1. aqueous [Pd(C2H3N3)2(H2O)2]²⁺ ion, square planar, singlet, ligand bound by 2 ring N, protonated at ring N ×2; ligand, in any protonation state: 1,2,4-triazole: B3LYP-D4/C-PCM with 12 explicit outer waters ⟨r(Pd–N_ring)⟩ 1.998 Å, ⟨r(Pd–OH2)⟩ 2.056 Å, number of solute–outer water hydrogen bonds with the solute as donor 6, no. of H-bonds accepted from outer H₂O 2